First-principles data

Within r²SCAN+rVV10, Tl₂ReI₂Br₄ (C2/m) is found to have a spacing between the uppermost valence band and the next one of like spin of 0.00 eV. Cs₃NpCl₆ (C2/m) was studied in r²SCAN+rVV10, where its spacing between the uppermost valence band and the next one of like spin equals 0.12 eV.